| Formula | Space group | Case | Functional | Work function Φ [eV] |
|---|---|---|---|---|
| HoCoSi2 | Cmcm | (150) surface, no spin | r²SCAN | 4.0 |
| PrAl2Si2 | P-3m1 | (10-13) surface | r²SCAN+rVV10 | 4.2 |
| MgHf2N3 | Pnma | (010) surface | r²SCAN | 2.2 |
| antiperovskite Mn3CuN | Pm-3m | (111) surface | r²SCAN | 4.6 |
| (20$\bar{1}$)-oriented Ca$_{2}$RuGe$_{2}$ surface | #12 | - | r²SCAN | 2.5 |
| (11$\bar{2}$0)-oriented HfFe6Ge6-type GdMn$_{6}$Ge$_{6}$ surface | - | - | r²SCAN | 4.0 |
| (105)-oriented Sc$_{2}$ZrN$_{3}$ surface | #71 | - | PBEsol | 2.2 |
| (11$\bar{2}$0)-oriented Ba$_{3}$CaGa$_{3}$ surface | #194 | - | r²SCAN | 2.7 |
| (10$\bar{1}$0)-oriented In$_{2}$Te surface | #164 | - | r²SCAN | 3.8 |
| (130)-oriented Y$_{3}$CuO surface | #63 | - | r²SCAN | 3.1 |
| (131)-oriented Ti$_{4}$Ta$_{2}$C$_{5}$ surface | #12 | - | r²SCAN | 3.9 |
| ZnSiBi2 | I-42d | (102) surface | r²SCAN+rVV10 | 4.2 |